Calculations on Ta2Cr (P4/nmm) with HSE06 hybrid DFT yield a calculated band gap of 0.0 eV.

Calculations on LiCuInAlTe4 (I-4) with DFT (PBEsol) yield a calculated band gap of 1.2 eV.

With HSE06 hybrid DFT, we obtain for V5Mo3 (P4/mmm) (on the lattice of Ta5Mo3) a calculated band gap of 0.0 eV.

With r2SCAN meta-GGA, we obtain for trigonal SrAg<sub>2</sub>SeTe (P3m1) a calculated band gap of 0.8 eV.

With r2SCAN+rVV10, we obtain for zinc blende MgSe (F-43m) a calculated band gap of 3.3 eV. Experimentally, MgSe (F-43m) has a band gap of 4.0 eV (zincblende).

With GW (G0W0 from LDA), we obtain for orthorhombic CsH<sub>2</sub>I (Pmmn) ((001) biaxial strain, ε = +2.4%) a calculated band gap of 6.5 eV.

Calculations on Au2SiSb (R3m) (on the lattice of Au2GaSb) with HSE06 hybrid DFT yield a calculated band gap of 0.0 eV.

With rVV10, we obtain for CoB2 (P63/mmc) (on the lattice of RuB2) a calculated band gap of 0.0 eV.